LAK with a full core hole on r2SCAN geometries run on gallium zinc oxide (amorphous, 1 Ga per 5 Zn), mean spectrum of 56 random O atoms, no defects, spectrum broadened by 1 eV and calibrated in energy to the experimental ZnO peak (remark: not checked against measurements; a learned potential made the glass) finished: peak cross-section of the O K-edge absorption (the only peak) = 0.96 Mb
r2SCAN with half a core hole run on amorphous InGaZnO_x (In/Ga/Zn molar ratio 1/3/6), O atom (of a hydroxyl; neighbours Ga at 1.93 Å (which has 4 O), Ga at 1.98 Å (4 O); H at 0.975 Å; 0.98 Å from the defect) at interstitial H (charge +1; as a hydroxyl; nearest metals Ga at 2.4 Å, Ga at 2.5 Å, Zn at 2.8 Å, In at 3.4 Å and Zn at 3.5 Å), convolved with a 1 eV broadening function, energies calibrated on the observed peak of ZnO (remark: not checked against measurements; a learned potential made the glass) finished: peak cross-section of the O K-edge absorption (1st of 3 peaks) = 1.63 Mb, peak cross-section of the O K-edge absorption (2nd of 3 peaks) = 0.63 Mb, peak cross-section of the O K-edge absorption (3rd of 3 peaks) = 0.54 Mb
r2SCAN with a full core hole run on amorphous InGaZnO_x (In/Ga/Zn molar ratio 1/1/2), O atom (neighbours Ga at 1.86 Å (which has 4 O), Zn at 2.00 Å (4 O), Zn at 2.04 Å (5 O), Zn at 2.09 Å (5 O)), defect-free, melt-quenched sample 6, broadened by 1 eV, energy scale aligned to the experimental peak of ZnO (remark: not checked against measurements; a learned potential made the glass) finished: peak cross-section of the O K-edge absorption (1st of 2 peaks) = 1.06 Mb, peak cross-section of the O K-edge absorption (2nd of 2 peaks) = 1.06 Mb
r2SCAN with a full core hole run on gallium zinc oxide (amorphous, 1 Ga per 1 Zn), O atom (neighbours Ga at 1.84 Å (which has 4 O), Ga at 1.86 Å (4 O), Ga at 1.94 Å (3 O); 3.18 Å from the defect) at an O vacancy (charge 0; the missing O was bonded to 2 Ga and 1 Zn; nearest metals Zn at 1.6 Å, Ga at 1.6 Å, Ga at 2.7 Å, Zn at 3.7 Å and Ga at 3.7 Å), convolved with a 1 eV broadening function, energies calibrated on the observed peak of ZnO (remark: not checked against measurements; a learned potential made the glass) finished: peak cross-section of the O K-edge absorption (1st of 3 peaks) = 1.02 Mb, peak cross-section of the O K-edge absorption (2nd of 3 peaks) = 1.08 Mb, peak cross-section of the O K-edge absorption (3rd of 3 peaks) = 0.43 Mb
r2SCAN with a full core hole run on a-InGaZnO4 at a low density of 4.75 g/cm³, O atom (neighbours Ga at 1.84 Å (which has 4 O), Ga at 1.89 Å (4 O), Ga at 1.92 Å (4 O)), defect-free, melt-quenched sample 7, broadened by 1 eV, energy scale aligned to the experimental peak of ZnO (remark: not checked against measurements; a learned potential made the glass) finished: peak cross-section of the O K-edge absorption (the only peak) = 1.29 Mb
LAK with a full core hole on r2SCAN geometries run on amorphous In-Ga-Zn oxide (In:Ga:Zn = 1:2:1), O atom (neighbours Ga at 1.81 Å (which has 4 O), Zn at 1.83 Å (3 O), Zn at 1.96 Å (4 O); 2.87 Å from the defect) at an O vacancy (charge +2; the missing O was bonded to 1 In, 1 Ga and 1 Zn; nearest metals Zn at 2.4 Å, Ga at 2.8 Å, In at 2.9 Å, Ga at 3.1 Å and Ga at 3.2 Å), 1 eV broadening, energy scale calibrated to ZnO's measured peak (remark: not checked against measurements; a learned potential made the glass) finished: peak cross-section of the O K-edge absorption (1st of 3 peaks) = 1.24 Mb, peak cross-section of the O K-edge absorption (2nd of 3 peaks) = 0.79 Mb, peak cross-section of the O K-edge absorption (3rd of 3 peaks) = 0.36 Mb
r2SCAN with half a core hole run on Ga2O3 with an amorphous structure, O atom (neighbours Ga at 1.81 Å (which has 4 O), Ga at 1.86 Å (5 O), Ga at 2.08 Å (4 O); 2.18 Å from the defect) at an O vacancy (charge 0; the missing O was bonded to 3 Ga; nearest metals Ga at 1.4 Å, Ga at 1.7 Å, Ga at 2.3 Å, Ga at 3.0 Å and Ga at 3.6 Å), convolved with a 1 eV broadening function, energies calibrated on the observed peak of ZnO (remark: not checked against measurements; a learned potential made the glass) finished: peak cross-section of the O K-edge absorption (1st of 3 peaks) = 0.93 Mb, peak cross-section of the O K-edge absorption (2nd of 3 peaks) = 1.04 Mb, peak cross-section of the O K-edge absorption (3rd of 3 peaks) = 0.48 Mb
r2SCAN with half a core hole run on gallium zinc oxide (amorphous, 1 Ga per 2 Zn), O atom (neighbours Ga at 1.86 Å (which has 4 O), Ga at 1.91 Å (3 O), Zn at 1.99 Å (4 O); 2.02 Å from the defect) at an O vacancy (charge 0; the missing O was bonded to 1 Ga and 3 Zn; nearest metals Ga at 1.4 Å, Zn at 2.0 Å, Zn at 2.4 Å, Zn at 2.5 Å and Ga at 3.4 Å), convolved with a 1 eV broadening function, energies calibrated on the observed peak of ZnO (remark: not checked against measurements; a learned potential made the glass; includes a lasting rearrangement of the glass) finished: peak cross-section of the O K-edge absorption (1st of 4 peaks) = 1.06 Mb, peak cross-section of the O K-edge absorption (2nd of 4 peaks) = 1.18 Mb, peak cross-section of the O K-edge absorption (3rd of 4 peaks) = 1.04 Mb, peak cross-section of the O K-edge absorption (4th of 4 peaks) = 0.39 Mb
LAK with a full core hole on r2SCAN geometries run on amorphous InGaZnO_x (In/Ga/Zn molar ratio 4/1/1), mean spectrum of 8 random O atoms, defect-free, melt-quenched sample 7, broadened by 1 eV, energy scale aligned to the experimental peak of ZnO (remark: not checked against measurements; a learned potential made the glass) finished: peak cross-section of the O K-edge absorption (1st of 2 peaks) = 0.90 Mb, peak cross-section of the O K-edge absorption (2nd of 2 peaks) = 0.69 Mb
LAK with a full core hole on r2SCAN geometries run on amorphous InGaZnO_x (In/Ga/Zn molar ratio 2/3/1), O atom (neighbours Ga at 1.92 Å (which has 4 O), Ga at 1.99 Å (5 O), In at 2.29 Å (5 O), In at 2.49 Å (5 O); 2.53 Å from the defect) at an O vacancy (charge +2; the missing O was bonded to 2 In and 2 Ga; nearest metals Ga at 2.1 Å, In at 2.3 Å, Ga at 2.4 Å, In at 2.7 Å and Ga at 3.3 Å), convolved with a 1 eV broadening function, energies calibrated on the observed peak of ZnO (remark: not checked against measurements; a learned potential made the glass) finished: peak cross-section of the O K-edge absorption (1st of 2 peaks) = 1.52 Mb, peak cross-section of the O K-edge absorption (2nd of 2 peaks) = 0.69 Mb
LAK with a full core hole on r2SCAN geometries run on amorphous InGaZnO_x (In/Ga/Zn molar ratio 2/1/3), O atom (neighbours Zn at 1.81 Å (which has 3 O), Zn at 1.85 Å (4 O), Zn at 1.94 Å (4 O)), defect-free, melt-quenched sample 5, broadened by 1 eV, energy scale aligned to the experimental peak of ZnO (remark: not checked against measurements; a learned potential made the glass) finished: peak cross-section of the O K-edge absorption (1st of 3 peaks) = 0.86 Mb, peak cross-section of the O K-edge absorption (2nd of 3 peaks) = 0.88 Mb, peak cross-section of the O K-edge absorption (3rd of 3 peaks) = 0.61 Mb
r2SCAN with a full core hole run on indium zinc oxide (amorphous, 1 In per 2 Zn), O atom (neighbours Zn at 1.97 Å (which has 4 O), In at 2.07 Å (5 O), Zn at 2.10 Å (5 O), Zn at 2.41 Å (4 O); 2.37 Å from the defect) at an O vacancy (charge +2; the missing O was bonded to 2 In and 2 Zn; nearest metals Zn at 2.3 Å, Zn at 2.3 Å, In at 2.7 Å, In at 3.0 Å and Zn at 3.0 Å), convolved with a 1 eV broadening function, energies calibrated on the observed peak of ZnO (remark: not checked against measurements; a learned potential made the glass) finished: peak cross-section of the O K-edge absorption (1st of 3 peaks) = 1.19 Mb, peak cross-section of the O K-edge absorption (2nd of 3 peaks) = 0.58 Mb, peak cross-section of the O K-edge absorption (3rd of 3 peaks) = 0.58 Mb